Computed values

Formula; Symmetry; Case; Method; Remark; Result
amorphous mixed oxide of indium, gallium and zinc in the atomic proportions 2:1:1; -; "In atom (bonded to 4 O; to 5 O without the defect; 2.68 Å from the defect) at an O vacancy holding one H (charge +1; as H on metal; the missing O was bonded to 4 In; nearest metals In at 2.0 Å, In at 2.3 Å, In at 2.5 Å, In at 2.7 Å and In at 3.6 Å)"; LAK on r²SCAN geometries; "such values missed their lab check, which had only other elements; a learned potential made the glass"; ¹¹⁵In quadrupolar coupling constant C_Q -265 MHz
amorphous SiO₂ film surface with an areal OH density of 4.1/nm²; -; "reaction Ru(tmm)(CO)3 → Ru(tmm)(CO)2* + CO (Ru(tmm)(CO)3 = tricarbonyl(trimethylenemethane)ruthenium) at a full inhibitor layer of CF3COOH (bound by CF3COOH + OH* → C2O2F3* + H2O; 3.4 per nm²), lateral cell area 1.45 nm², under 10 Pa of gas"; transition-state theory on r²SCAN+rVV10; "not checked against measurements; an unconfirmed saddle; one patch of a glass that a learned potential made; the slab has a lower form; with estimated vibrations"; "log10 of the pre-exponential factor for the reaction from the adsorbed state in s⁻¹ at 250 °C 11.9; base-10 logarithm of the unimolecular rate constant from the adsorbed state in s⁻¹ at 250 °C -9.5"
reaction Ru(PhEt)(chd)* → Ru(cyclo[CH2CHCHCHCHCH])(PhEt)* + H* on Ru(0001) precovered with 1.3 PhEt per nm²; -; 1.59 nm² cell, PhEt: ethylbenzene, chd: 1,3-cyclohexadiene; rev-vdW-DF2; -; "r(C···H) of the scissile bond in the transition structure 1.59 Å; transition-state imaginary-mode wavenumber with immobile slab atoms, sign dropped 908 1/cm; Bader charge on the adsorbate in the transition state (net) -0.22 e; ΔZPE‡ (forward) -0.11 eV"
hafnon (HfSiO₄); -; vacancy–vacancy complex (Vac(Hf)–Vac(O)), charge -2, atom: O with 2 Si at 1.65 to 1.76 Å and 1 Hf at 2.31 Å, 4.2 Å from the defect; HSE06 ΔSCF on r²SCAN geometries; such values missed their lab check; ΔE_B(O 1s) relative to the perfect crystal 0.97 eV
wurtzite Al₀.₇₅Sc₀.₂₅N with 8.33% B on the cation sublattice; -; stress-free, single Al₃₂Sc₁₂B₄N₄₈ special quasirandom structure, lowest-barrier path found without constraints for polarization reversal in 48 formula units; HSE06 on r²SCAN+rVV10 geometries; not checked against measurements; switching barrier E_b 47.5 meV per formula unit
one Ir atom on free-standing monolayer h-BN with a four-atom hole (one N and its three neighbours); -; where it lands; r²SCAN+rVV10; -; "Bader partial charge of iridium 1.17 e; Hirshfeld magnetic moment of Ir 1.64 μB; total magnetic moment 1 μB; nearest-neighbour Ir–N distance 1.91 Å"
fluorinated bixbyite In2O3(111), with 10.1 F per nm²; -; band of the In-F stretch of F bonded to two In (4 modes per cell), 1.8 nm² cell; PBEsol; one of several forms of this termination; d_avg of the bonds involved in the stretching mode 2.089 Å
TiN; Fm-3m, No. 225; freestanding 0.75-nm-diameter nanowire oriented along the [110] direction, 14 atoms per unit cell, composition Ti₇N₇, T = 300 K, transport along the wire axis; PBEsol on rescaled r²SCAN geometries; not checked against measurements; "ballistic conductance 2.73 G₀; Sharvin conductance per unit area 0.483 ×10¹⁵ S/m²; ballistic conductance per unit area normalised by its bulk value 0.381; electrical conductivity normalized to the bulk value for the same constant relaxation time 0.169; majority-spin fraction of the ballistic conductance 61 %"
NH₃* dissociation to NH₂* and H* on the Ir(111) surface with 1.9 preadsorbed EtCp ligands per nm²; -; simulation cell of 1.61 nm² in the surface plane; rev-vdW-DF2; not checked against measurements; ΔE_rxn (species adsorbed separately) 0.38 eV
wurtzite AlN with 29.2% Sc on the cation sublattice; -; σ = 0, single SQS configuration, Al₃₄Sc₁₄N₄₈; r²SCAN+rVV10; -; "unit-cell parameter a 3.239 Å; unit-cell parameter c 5.004 Å"
α-Ti; P6₃/mmc, No. 194; r²SCAN geometry; r2SCAN; the lattice has imaginary phonons at 295 K in one or more functionals; "specific Sharvin conductance, (0001) plane 0.683 ×10¹⁵ S/m²; specific Sharvin conductance, (10-10) plane 0.593 ×10¹⁵ S/m²; specific Sharvin conductance, (11-20) plane 0.609 ×10¹⁵ S/m²; specific Sharvin conductance, (10-11) plane 0.618 ×10¹⁵ S/m²"
surface reaction SiH₃_ads → SiH₂_ads + H_ads on single-crystal Mo(110); -; -; rev-vdW-DF2; this method missed its lab check; energy barrier for the surface reaction from the adsorbed initial state 0.10 eV
TaI₃ on Si-terminated TaSi₂(10-12); -; -; RPBE//rev-vdW-DF2; "the same calculation in rev-vdW-DF2 missed its lab check; the surface itself rearranges"; "E_ads (negative if bound) -3.50 eV; formation energy referenced to solid Ta and gas-phase HI and H₂ -3.50 eV"
gaseous SiH3(OPh); -; name: (phenoxy)silane; ωB97M-V without VV10//ωB97X-D3(BJ); -; permanent dipole moment 0.62 D
amorphous In-Ga-Zn oxide (In:Ga:Zn = 3:1:2); -; "O atom (of a hydroxyl; neighbours Zn at 2.01 Å (which has 6 O), In at 2.18 Å (5 O), In at 2.36 Å (6 O); H at 0.967 Å; 0.97 Å from the defect) at interstitial H (charge +1; as a hydroxyl; nearest metals Zn at 2.4 Å, In at 2.5 Å, Ga at 2.6 Å, Ga at 2.9 Å and In at 2.9 Å)"; r2SCAN; "not checked against measurements; a learned potential made the glass; includes a lasting rearrangement of the glass; without the cell's charged background, about 0.2 eV higher per unit of positive charge; with the core hole its sign may differ"; "initial-state chemical shift of the O 1s binding energy from its mean in the defect-free film 0.77 eV; initial-state O 1s core-level shift (CLS) from the same atom's binding energy in the pristine structure 0.92 eV"
the gas-phase dissociative electron attachment e⁻ + InF(NH2) → InF + NH2⁻; -; -; PBE0-D3(BJ)//ωB97X-D3(BJ); not checked against measurements; thermodynamic threshold energy at 0 K 0.29 eV
substitutional Sc on the Al site at the 180° domain wall lying in the (11-20) plane of wurtzite AlN; -; armchair-type inversion boundary, defect charge 0, wall area per defect 107 Å²; LDA on r²SCAN+rVV10 geometries; not checked against measurements; "binding energy of the defect to the domain wall, positive for attraction 0.070 eV; abs(ΔE) between the two domains 0.000 eV"
gas-phase dissociative ionization e⁻ + PCl2(NHMe) → PCl2⁺ + NHMe + 2 e⁻; -; -; B2GP-PLYP-D3(BJ)//ωB97X-D3(BJ); not checked against measurements; thermodynamic threshold energy at 0 K 11.88 eV
amorphous In-Ga oxide (In:Ga = 2:1); -; "In atom (bonded to 6 O; to 5 O without the defect; 2.37 Å from the defect) at interstitial H (charge -1; as a hydroxyl; nearest metals In at 2.4 Å, In at 2.5 Å, In at 2.6 Å, Ga at 2.8 Å and In at 3.1 Å)"; r2SCAN; "not checked against measurements; a learned potential made the glass; the structure isn't a minimum in HSE06; it may ionize in a larger cell; metals trap two of the electrons, and in HSE06 such forms are almost never as stable as charge +1; without the cell's charged background, about 0.2 eV higher per unit of positive charge; with the core hole its sign may differ"; "initial-state chemical shift of the In 1s binding energy from its mean in the defect-free film -0.54 eV; initial-state In 1s core-level shift (CLS) from the same atom's binding energy in the pristine structure -0.22 eV"
4H-SiC; -; Cr on the Si site (Cr(Si)), Si(k) site, total magnetization 2 μ_B (q = 0) and 3 μ_B (q = -1); HSE06; -; "offset ΔQ of the potential energy curve minima for charge states 0 and -1 0.74 amu^½ Å; largest shift in atomic position between the relaxed 0 and -1 charge states 0.10 Å"
the reaction CH3CH* → CH2CH* + H* on Al/Co-terminated CoAl(110); -; -; harmonic transition-state theory on RPBE//rev-vdW-DF2; -; "log10 of the forward rate constant in s⁻¹ at 200 °C 7.5; log10 of the forward rate constant in s⁻¹ at 300 °C 8.2; log10 of the forward rate constant in s⁻¹ at 400 °C 8.8; log10 of the site-normalized backward rate constant in s⁻¹ at unit coverages, 300 °C 5.6"
bare Cu(111) vs. a-Ta₂O₅ (4.7 OH/nm²); -; initial uptake of Hf(NO3)4 with no inhibitor, at 10 Pa precursor; transition-state theory on rev-vdW-DF2//r²SCAN+rVV10 (no better than guessing on published processes); "this method missed its lab check on sticking probabilities; first steps on ideal surfaces, not a film's selectivity; one patch of a glass that a learned potential made; the slab has a lower form; this approach missed its lab check on selectivity; uptake on Cu(111) may be too high; uptake on Ta2O5 may be too high"; "log10[uptake rate on Cu(111) / uptake rate on Ta₂O₅] at 150 °C 0.0; log10[uptake rate on Cu(111) / uptake rate on Ta₂O₅] at 250 °C 0.3; log10[uptake rate on Cu(111) / uptake rate on Ta₂O₅] at 350 °C 1.1"
native copper oxide modeled as Cu₂O(100) with 5.6 bridging OH nm⁻²; -; reaction O-H* + Mo(NtBu)2(NMe2)2 → O-Mo(NtBu)2(NMe2)* + HNMe2 (Mo(NtBu)2(NMe2)2 = bis(tert-butylimido)bis(dimethylamido)molybdenum), lateral cell area: 1.43 nm²; HSE06-D3(BJ)//r²SCAN+rVV10; not checked against measurements; "ΔE, separated reactants → adsorbed products -2.05 eV; energy of the separated products relative to the separated reactants -1.76 eV; energy of desorption of the volatile product 0.29 eV"
product complex (PC) for the ligand exchange WCl₅(g) + Si₂H₆(g) → WHCl₄(g) + SiH₃SiH₂Cl(g); -; doublet spin state; PW6B95-D3(BJ)//ωB97X-D3(BJ); "not checked against measurements; strong spin-orbit coupling is left out"; H − H(separated reactants) at 298 K -25.0 kJ/mol
Si(100)-2×1 surface saturated with H–Si–Si–OH dimers, all oriented the same way within a row; -; "surface O atom (bonded to H and Si, and to Hf of the adsorbate; 0.1 Å below the adsorbate-free surface's top heavy atom) beside intact adsorbed Hf(OMe)4, surface coverage 0.85 nm⁻²"; r²SCAN+rVV10; -; "length of the O–H bond 0.97 Å; length of the O–Si bond 1.71 Å; substrate–adsorbate bond distance d(O–Hf) 2.25 Å"
free-standing (101) slab of polar orthorhombic (Pca21) HfO₂ with 8 cation layers; -; polar c axis, 1 O replaced with F (2 F per O) on each face of a 36 Å² surface cell; r²SCAN+rVV10; "not checked against measurements; it may have no barrier to the lower form; only metastable"; "mean bond length of F bound to 1 cation (at the polarization's positive face) 1.91 Å; mean Bader charge of F bound to 1 cation (at the polarization's positive face) -0.70 e; mean bond distance from F to its 2 nearest-neighbor cations at the surface the polarization points toward 2.15 Å; average Bader charge of 2-fold coordinated F on the positive polar surface -0.77 e; mean bond distance from O to its 3 nearest-neighbor cations at the surface the polarization points toward 2.11 Å; average Bader charge of 3-fold coordinated O on the positive polar surface -1.29 e"
H at an O vacancy site in amorphous In Zn oxide with In and Zn in the atomic ratio 1:3; -; -; HSE06 (relaxed in HSE06); "a learned potential made the glass; not checked against measurements; leaves out levels buried in the valence band; some of its traps are shallow in r2SCAN, and may ionise in a larger cell"; inter-site standard deviation of the occupied defect-state Kohn-Sham eigenvalue, charge -1 0.25 eV
dissociation of adsorbed CH₂NH₂ into adsorbed CHNH₂ and H on the Hf/N-terminated HfN(100) surface; -; -; harmonic transition-state theory on RPBE//rev-vdW-DF2; the program warned about an electronic state; "log10 of the forward rate constant in s⁻¹ at 200 °C -0.6; log10 of the forward rate constant in s⁻¹ at 300 °C 1.9; log10 of the forward rate constant in s⁻¹ at 400 °C 3.7; log10 of the site-normalized backward rate constant in s⁻¹ at unit coverages, 300 °C 10.3"
AlN(0001) with 75% of the surface Al atoms terminated by NH₂ and 25% by NH₃, after replacement of 6.0 NH₂/nm² with F; -; reaction NH2(surface) + 1/2 F2(g) → F(surface) + 1/2 N2(g) + H2(g), lateral cell area of 1.00 nm²; HSE06//r²SCAN+rVV10; "not checked against measurements; the polar slab has an unscreened field"; coverage-averaged reaction energy, 0 → this coverage -3.38 eV
gaseous Rh(SiH3)Cl2; -; -; ωB97X-D3(BJ); -; total dipole moment 0.92 D
cubic BN; -; Ni at an interstitial site (Niᵢ), defect charge q = 0, n_def = 1 × 10^20 cm^-3, T = 300 K, RTA solution; HSE06 (partly with r²SCAN force constants) + T-matrix and Boltzmann transport; the same calculation in r2SCAN missed its lab check; "frequency below which phonons carry 50% of the heat 11 THz; mean free path below which phonons carry 50% of the heat 62 nm"
bare W(110); -; "reaction Mo(C6H6)2 → C12H11Mo* + H* (by C-H scission) at a full inhibitor layer of (dimethylamino)trimethylsilane (bound by SiMe3(NMe2) → SiC5H14N* + ½ H2; 2.0 per nm²), less one molecule per cell,, 1.48 nm² cell"; rev-vdW-DF2//r²SCAN+rVV10; not checked against measurements; activation barrier relative to the adsorbed state 0.07 eV